Simulation summary

Zn4Se2STe (Pm)
functional: optB88-vdW
volume: 24.7 Å³ per atom

Ti4Nb3Al9 (P4/mmm), neutral Al(Ti) center (site 3 of 3), 32 atoms per supercell, pure elements as reference
functional: DFT-PBE
remark: doubtful: it includes the strain energy of another functional's geometry
formation energy: 0.59 eV

SnGeSiN4 (Pm), neutral Sn(Ge) center (site 1 of 2), 28 atoms per supercell, pure elements as reference
functional: PET-MAD-S 1.6+D3(BJ) (machine-learned potential)
formation energy: 1.58 eV

ScGe2SbSe5 (P3m1), two-dimensional crystal, 1L
functional: rev-vdW-DF2
ΔHf: -0.61 eV/atom

ScTaO4 (C2/c), (010) surface, 10.8 Å film
functional: DFT-PBE
surface energy: 0.86 J/m2

D023 zirconium trialuminide (I4/mmm), Hf(Zr) center, doped with 25% hafnium
functional: DFT-r2SCAN
D(E) averaged from about 0.4 eV below to about 0.4 eV above EF: 0.268 states/eV per atom

Al3NPSb(010) (Cm), 3.6 Å thick layer
functional: DFT-r2SCAN
surface energy: 0.47 J/m2

VCrAs2 (Pmc21)
functional: WC
remark: doubtful: it includes the strain energy of another functional's geometry
ΔHf: -0.37 eV/atom